## Au1 Cl1 in P63mc
PBE+D3 results
remark: without LO-TO splitting
highest zone-center phonon: 307 cm⁻¹

## ordered RuGe0.25Si0.75 in R3
PBE results
lowest optical phonon at the zone centre (negative if imaginary): 144.9 cm⁻¹

## In1 N3 Sc2 in Cmc21, keeping the InGa2N3 lattice
PBE results
calculated smallest direct gap: 3.573 eV

## Al6 Mn1 in Cmcm, under biaxial strain of +1.5% in the (001) plane
PET-OMAD-S (machine-learned potential) results
volume: 15.3 Å³ per atom

## Pd1 Pt1 V6 in Pm-3
PBEsol results
remark: without LO-TO splitting
highest zone-center phonon: 285 cm⁻¹

## 3R-WS2 in R3m, at 1.5 GPa
PBE+D3(BJ) results
calculated smallest direct gap: 1.966 eV
experiment: WS2 (3R, R3m) at ambient pressure: smallest direct gap 2.06 eV (77 K, A exciton transition energy, exciton binding not added)

## Sn7Ge3Si2 in P3m1, -1.6% uniaxial strain along [1-100]
PET-MAD-S 1.6+D3(BJ) (machine-learned potential) results
volume: 28.9 Å³ per atom

## Fe3 Mn1 O8 Tl4 in C2/m
r²SCAN results
magnetic moment: 0.06 μB per atom